Calculated properties

When Pd4Au3Hg (Im-3m) is calculated with r2SCAN, the net magnetization is 0.00 Bohr magnetons per atom.
When CaGd2TlN (Imma) is calculated with r2SCAN, the net magnetization is 0.00 Bohr magnetons per atom.
We ran r2SCAN on magnesium thioaluminate (R3m) and found that its net magnetization is 0.00 Bohr magnetons per atom.
We ran r2SCAN+rVV10 on Eu2IF3 (P4/nmm) (remark: the magnetic order is undecided) and found that its net magnetization is 2.33 Bohr magnetons per atom.
When LaCeTeF4 (R3m) is calculated with HSE06, the net magnetization is 0.14 Bohr magnetons per atom.
When Ga3RhO6 (R3) is calculated with r2SCAN+rVV10, the net magnetization is 0.00 Bohr magnetons per atom.
We ran r2SCAN+rVV10 on Pr2BC (C2/m) (remark: 4f moments left out) and found that its net magnetization is 0.00 Bohr magnetons per atom.
We ran r2SCAN on manganese selenogallate (I-42m) and found that its net magnetization is 0.00 Bohr magnetons per atom.
We ran r2SCAN on Zr2Ti3Sb4Te (P-3m1) and found that its net magnetization is 0.00 Bohr magnetons per atom.
We ran r2SCAN+rVV10 on KTiSb (P4/nmm) (remark: the magnetic order is undecided) and found that its net magnetization is 0.67 Bohr magnetons per atom.
We ran r2SCAN+rVV10 on Cs2NiI4 (I4/mmm) and found that its net magnetization is 0.00 Bohr magnetons per atom.
When Sc2OCl (P-3m1) is calculated with r2SCAN+rVV10, the net magnetization is 0.07 Bohr magnetons per atom.